Computed values

| formula | system | method | remark | shortest Ir–Ir bond [Å] | max. Ir-Ir bond distance [Å] | distance from surface Ir to the bonded Si atom of the adsorbate [Å] |
|---|---|---|---|---|---|---|
| bare Ir(111) | surface Ir atom (bonded to 9 Ir, and to Si of the adsorbate; 0.1 Å above the adsorbate-free surface's top heavy atom) beside the adsorbed product of the step SiHMe3 → SiMe3* + H*, coverage 0.98 per nm² | r²SCAN+rVV10 | the product may have lower forms | 2.70 | 2.78 | 2.42 |